Calculated properties

[transition-state theory on r2SCAN+rVV10] bare tetragonal W2N(001) in the β-Mo2N structure, tetrakis(dimethylamido)hafnium adsorbed, 1.46 nm² cell (remark: not checked against measurements; the slab has a lower form): Arrhenius activation energy of molecular desorption (250 °C) = 4.80 eV, log10 of the prefactor of molecular desorption in s⁻¹ (250 °C) = 24.6, log10 of the rate constant of molecular desorption in s⁻¹ (150 °C) = -32.5, log10 of the rate constant of molecular desorption in s⁻¹ (250 °C) = -21.6, log10 of the rate constant of molecular desorption in s⁻¹ (350 °C) = -14.2, log10 of the rate constant of molecular desorption in s⁻¹ (450 °C) = -8.9
[optB88-vdW//r2SCAN+rVV10] clean W(110), dimethylbis(methylcyclopentadienyl)hafnium adsorbed on a full inhibitor layer of butanethiol (bound by BuSH → C4H9S* + ½ H2; 6.1 per nm²), less one molecule per cell,, 1.48 nm² cell (remark: not checked against measurements; the reference layer relaxed to a lower form): molecular adsorption energy (negative if bound) = -0.91 eV
[optB88-vdW//r2SCAN+rVV10] bare TiN(100), reaction [C4H9S]* + Ru(EtCp)(NC4H4) → EtCp* + [C4H9S]Ru(NC4H4) (Ru(EtCp)(NC4H4) = (ethylcyclopentadienyl)(pyrrolyl)ruthenium) at a full inhibitor layer of butanethiol (bound by BuSH → C4H9S* + ½ H2; 5.6 per nm²), 1.78 nm² cell (remark: not checked against measurements; from a constrained structure, not a true saddle; its electronic state is in doubt; the reference layer relaxed to a lower form): activation barrier (from the adsorbed state) = 8.66 eV
[r2SCAN+rVV10] clean (010) surface of orthorhombic NiSi (Pnma, b < a and b < c), reaction MoO2Cl2 → MoOCl2* + O* at a full inhibitor layer of butanethiol (bound by BuSH → C4H9S* + H*; 4.4 per nm²), 1.13 nm² cell (remark: not checked against measurements; from a constrained structure, not a true saddle; the slab has a lower form): transition-state energy (relative to the separated reactants) = -0.17 eV, shift of the transition-state energy by the inhibitor (inhibited less uninhibited surface, each at its best site) = 2.28 eV
[transition-state theory on r2SCAN+rVV10] clean Cu(111), reaction Ru(dmpd)2 → Ru(dmpd)* + dmpd* (Ru(dmpd)2 = bis(2,4-dimethylpentadienyl)ruthenium), 1.48 nm² cell, gas at 10 Pa (remark: this method missed its lab check on sticking probabilities; crowded by its periodic images; from a constrained structure, not a true saddle; the product can fall back, so it assumes a further step that takes 1 s; with estimated vibrations): log10 of the net rate per site in s⁻¹, ignoring competing reactions (150 °C) = -3.9, log10 of the net rate per site in s⁻¹, ignoring competing reactions (250 °C) = -2.9, log10 of the net rate per site in s⁻¹, ignoring competing reactions (350 °C) = -3.0, log10 of the net rate per site in s⁻¹, ignoring competing reactions (450 °C) = -4.3
[transition-state theory on rev-vdW-DF2//r2SCAN+rVV10 (no better than guessing on published processes)] bare Cu(111) against SiOCH (modelled by methylated amorphous SiO2 with 2.8 Si-CH3 and 1.4 OH per nm²), initial uptake of Si(NCO)4 with no inhibitor, precursor at 10 Pa (remark: this method missed its lab check on sticking probabilities; first steps on ideal surfaces, not a film's selectivity; one patch of a glass that a learned potential made; the limits are for a further step that takes 1 s or no time; the slab may have a lower form; this approach missed its lab check on selectivity; uptake on Cu(111) may be too high): lower limit of log10 of the uptake rate on Cu(111) over that on SiOCH (250 °C) = -2.0, lower limit of log10 of the uptake rate on Cu(111) over that on SiOCH (350 °C) = -3.5, upper limit of log10 of the uptake rate on Cu(111) over that on SiOCH (250 °C) = 0.3, upper limit of log10 of the uptake rate on Cu(111) over that on SiOCH (350 °C) = 0.4
[RPBE//r2SCAN+rVV10] bare TaN(100), cubic phase, distorted, reaction C2H3O2* + H2 → AcOH + H* at a full inhibitor layer of acetic acid (bound by AcOH → C2H3O2* + ½ H2; 5.2 per nm²), 1.54 nm² cell (remark: r2SCAN+rVV10 missed its lab check on layers' densities and losses; a structure isn't fully relaxed; the ideal slab's distortion is peculiar to this cell): reaction energy (from the separated reactants to the separated products) = 1.71 eV, desorption energy of the gaseous product = 0.56 eV
[transition-state theory on optB88-vdW//r2SCAN+rVV10] amorphous TiO2 with 4.1 OH per nm², carrying the product of O-H* + MoOCl4 → O-MoOCl3* + HCl, H2 adsorbed, 1.46 nm² cell (remark: not checked against measurements; one patch of a glass that a learned potential made): log10 of the rate constant of molecular desorption in s⁻¹ (150 °C) = 12.6, log10 of the rate constant of molecular desorption in s⁻¹ (250 °C) = 12.6, log10 of the rate constant of molecular desorption in s⁻¹ (350 °C) = 12.5, log10 of the rate constant of molecular desorption in s⁻¹ (450 °C) = 12.5
[transition-state theory on rev-vdW-DF2//r2SCAN+rVV10] a-SiO2 with an OH site density of 4.1 sites/nm², reaction O-H* + Ru(EtCp)2 → O-Ru(EtCp)* + EtCpH (Ru(EtCp)2 = bis(ethylcyclopentadienyl)ruthenium) at a full inhibitor layer of (dimethylamino)dimethyl(octyl)silane (bound by SiMe2(nOct)(NMe2) + H* → SiC10H23* + C2H7N; 2.8 per nm²), 1.45 nm² cell, gas at 10 Pa (remark: not checked against measurements; from a constrained structure, not a true saddle; one patch of a glass that a learned potential made; the slab has a lower form; with estimated vibrations): log10 of the rate constant of the reaction from the adsorbed state in s⁻¹ (250 °C) = -64.9
[r2SCAN+rVV10] a-Al2O3 with an OH site density of 7.2 sites/nm², reaction O-H* + GaCl3 → O-GaCl2* + HCl at a full inhibitor layer of aniline (bound by aniline + OH* → C6H6N* + H2O; 4.5 per nm²), less one molecule per cell,, 1.11 nm² cell (remark: one patch of a glass that a learned potential made; the slab has a lower form): Bader charge of the reacting H atom at the transition state = 0.47 e, Bader charge of the reacting Ga atom at the transition state = 1.79 e, Bader charge of the reacting Cl atom at the transition state = -0.56 e
[transition-state theory on ωB97M-V//r2SCAN+rVV10] a-HfO2 with an OH site density of 6.7 sites/nm², reaction O-[C3H9Si]* + ZrCl4 → O-ZrCl3* + [C3H9Si]Cl at a full inhibitor layer of (dimethylamino)trimethylsilane (bound by SiMe3(NMe2) + H* → SiC3H9* + C2H7N; 2.5 per nm²), less one molecule per cell,, 1.19 nm² cell, gas at 10 Pa (remark: not checked against measurements; one patch of a glass that a learned potential made; with estimated vibrations): log10 of the net rate per site in s⁻¹, ignoring competing reactions (150 °C) = -14.7, log10 of the net rate per site in s⁻¹, ignoring competing reactions (250 °C) = -9.4, log10 of the net rate per site in s⁻¹, ignoring competing reactions (350 °C) = -5.8
[r2SCAN+rVV10] clean Ru(0001), H2O adsorbed on a full inhibitor layer of 2,2,6,6-tetramethyl-3,5-heptanedione (enol) (bound by Hthd → C11H19O2* + ½ H2; 1.9 per nm²), 1.57 nm² cell (remark: the reference surface relaxed to a lower form): shortest distance from the molecule's O to the surface's Ru = 2.24 Å, shortest distance from the molecule's H to the surface's O = 1.64 Å, elongation of the molecule's most stretched O-H bond on adsorption = 4 %, net Bader charge of the adsorbed molecule = 0.06 e
[transition-state theory on rev-vdW-DF2//r2SCAN+rVV10] clean TiC(100) surface, Mo(CO)6 adsorbed, 1.21 nm² cell, gas at 10 Pa (remark: not checked against measurements): log10 of the equilibrium fractional coverage by the intact molecule, ignoring reactions (250 °C) = -5.3
[rev-vdW-DF2//r2SCAN+rVV10] clean Mo(110), reaction C8H17S* + H2 → OctSH + H* at a full inhibitor layer of 1-octanethiol (bound by OctSH → C8H17S* + ½ H2; 5.9 per nm²), 1.54 nm² cell (remark: r2SCAN+rVV10 missed its lab check on layers' densities and losses; a higher saddle may lie on the way): transition-state energy (relative to the separated reactants) = 0.73 eV, largest barrier from a minimum on the path itself = 1.73 eV
[transition-state theory on rev-vdW-DF2//r2SCAN+rVV10] wz-CoO(0001) with 5.7 bridging OH nm⁻², as a model of the native oxide on cobalt, reaction RuCpEt(CO)2 → C9H9O2Ru* + H* (by C-H scission; RuCpEt(CO)2 = dicarbonyl(cyclopentadienyl)(ethyl)ruthenium), 1.40 nm² cell, gas at 10 Pa (remark: this method missed its lab check on sticking probabilities; a lower path may exist; this method nearly closes the oxide's gap; with estimated vibrations): log10 of the rate constant of the reaction from the adsorbed state in s⁻¹ (250 °C) = 1.4
[transition-state theory on r2SCAN+rVV10] amorphous WO3 with 4.1 × 10¹⁴ OH/cm² (model of W native oxide), reaction O-H* + Ru(EtCp)2 → O-Ru(EtCp)* + EtCpH (Ru(EtCp)2 = bis(ethylcyclopentadienyl)ruthenium) at a full inhibitor layer of 3-hexyne (bound by hexyne + H* → C6H11*; 2.7 per nm²), 1.46 nm² cell, gas at 10 Pa (remark: not checked against measurements; a higher saddle may lie on the way; a surface atom is drawn up, over an unknown barrier; an unconfirmed saddle; one patch of a glass that a learned potential made; with estimated vibrations): log10 of the prefactor of the reaction from the adsorbed state in s⁻¹ (250 °C) = 13.2